crystal & symmetry & functional & result \\
\hline
rhombohedral Cu5As & R32 & SevenNet-l3i5 (machine-learned potential) & bulk modulus B0 131 GPa \\
AlGaP2 & P3m1 & GFN1-xTB (tight binding) & volume per atom 21.9 Å³ per atom \\